Computed values

transition-state theory on RPBE//r²SCAN+rVV10 gives the reaction SiH4(g) + Cl* → H* + SiH3Cl(g) (exchange with a surface group; the two bonds swap partners) at a surface Si atom on Cl-covered Si(001)-2×1, strained by −1.5% in its plane (2.29 nm² cell) (remark: not checked against measurements) a log10(rate/s⁻¹) per free site from the gas at 1 Torr, 400 °C of -14.0, a log10(rate/s⁻¹) per free site from the gas at 1 Torr, 600 °C of -10.1, a log10(rate/s⁻¹) per free site from the gas at 1 Torr, 800 °C of -7.6 and a log10(rate/s⁻¹) per free site from the gas at 1 Torr, 1000 °C of -5.8. transition-state theory on r²SCAN+rVV10 predicts that the etch step (*O)3Si(OH) + HCOOH(g) → (*O)2Si(OCHO)(OH) + *OH (HCOOH breaking the Si-O back bond) on amorphous SiO2 slab terminated with OH at an areal density of 4.1 nm⁻² (at the Si atom initially coordinated to four O atoms at 1.59, 1.62, 1.64 and 1.65 Å, breaking the 1.62 Å bond, 1.45 nm² supercell) (remark: this method missed its lab check on barriers; one patch of a glass that a learned potential made; one site of one small amorphous model; the saddle may be that of another motion; the surface is metastable, as it has a lower form) has a log10(r/s⁻¹) for barrier crossing per vacant site from the gas at 1 Torr and 250 °C of -3.8, a log10(r/s⁻¹) for barrier crossing per vacant site from the gas at 1 Torr and 600 °C of -1.7, a log10 of the rate constant in s⁻¹ for reaction from the adsorbed state at 25 °C of -10.6, a log10 of the rate constant in s⁻¹ for reaction from the adsorbed state at 250 °C of -0.8 and a log10 of the rate constant in s⁻¹ for reaction from the adsorbed state at 600 °C of 4.5.